DFT results

With r2SCAN+rVV10, we obtain for polar orthorhombic (Pca21) HfO2 with La on 6.25% of the cation sites and compensating vacancies on 1.56% of the O sites ((001) film, εxx = εyy = -1%, single SQS cell (Hf30La2O63)) a ⟨Z*⟩ of La of 4.31 e, a ⟨Z*⟩ of Hf of 5.18 e and a ⟨Z*⟩ of O of -2.60 e.